According to DFT-PBE, L12 Pd3Ti (remark: doubtful) has an electronic density of states near the Fermi level (within about 0.2 eV) of 0.354 states/eV per atom.

According to PET-OMat-S (machine-learned potential), zinc-blende AlAs [F-43m] has a κl,avg (300 K) of 73.33 W/mK and a Tr(κL)/3 at 300 K with zero isotopic mass variance of 73.33 W/mK. Measurements on it find a thermal conductivity of 91 W/(m K) (zincblende, 298 K).